Computed values

ThHfGe2C12 (P3m1) by GGA-PBEsol => cell volume per atom 20.5 Å³/atom
ScIn2S4 (P-3m1) by r2SCAN+rVV10 => bulk modulus B0 34 GPa
RuWO₄ (Cmmm, No. 65) by r2SCAN+U => bulk modulus B0 261 GPa
SrSnTeO6 (P312), (10-11) surface by r2SCAN meta-GGA (remark: may be polar) => γ_surf 1.06 J/m²
Cs3(P2O2F10)(PF6) (P-1) by r2SCAN+rVV10 => formation energy from the elements -2.85 eV per atom
CdRh₂S₄ (Fd3̄m, No. 227) by r2SCAN meta-GGA => magnetic moment 0.00 μB/atom
Zn₂MnO₃ (Cc, No. 9), start: HSE06 by spin-polarised G0W0 from HSE06 (with r2SCAN+U's spin-orbit coupling added) => SOC-corrected G₀W₀ bandgap (HSE06 starting point) 2.86 eV, splitting between majority- and minority-spin CBMs (HSE06-based G0W0, SOC included) 0.00 eV, offset of the lowest unoccupied d level above the conduction band edge from HSE06-based G₀W₀ including spin-orbit coupling 4.38 eV
BeGaAsTe (P3m1) by DD-RSH-CAM with spin-orbit coupling => calculated DD-RSH-CAM Eg(min. direct) − Eg(fundamental) 0.00 eV
Be₇B (Fm3̄m, No. 225) by GGA-PBEsol => bulk modulus B0 133 GPa
BaLaScZrO6 (Pc) by HSE06 hybrid DFT => calculated minimum direct energy gap 5.07 eV, calculated band gap in the presence of spin-orbit coupling 5.06 eV
LiSiC₂ (P4̄n2, No. 118) by r2SCAN meta-GGA => magnetic moment 0.00 μB/atom
CuBe₄CoO₆ (P3̄m1, No. 164), temperature: 300 by Boltzmann equation in r2SCAN+U => mean phonon thermal conductivity κph at 300 K calculated using r2SCAN with a Hubbard U correction 125.8 W m⁻¹ K⁻¹, smallest principal value of the lattice thermal conductivity tensor at 300 K from the Boltzmann transport equation with r²SCAN+U 44.20 W m⁻¹ K⁻¹, lattice thermal conductivity anisotropy κ_max/κ_min at 300 K (r2SCAN+U, BTE) 3.77, average phonon linewidth-to-frequency ratio at 300 K from the Boltzmann transport equation with r2SCAN+U 0.49 %, κC/(κP + κC) at T = 300 K (r2SCAN+U phonon BTE) 0.39 %